| Compound | Space group | Case | Theory | Result |
|---|---|---|---|---|
| SrPb2O2Cl2 | C2/m | neutral Pb vacancy, 28-atom cell | HSE06 hybrid DFT | calculated widest gap near the Fermi level 1.872 eV; calculated gap between filled and empty levels 1.701 eV |
| Ta10 W1 (001) surface | #12 | 6.2 Å film | r2SCAN+D3(BJ)-ATM | work function 3.78 eV |
| Al3 Cu2 | #164 | - | LDA (VWN) | density of states within about 0.4 eV of the Fermi level 0.267 states/eV per atom |
| RhAg3Zn4 | P4/mmm | neutral Zn vacancy (next to 8 Ag and 6 Zn), 32-atom cell | HSE06 hybrid DFT | density of states within about 0.4 eV of the Fermi level 0.220 states/eV per atom |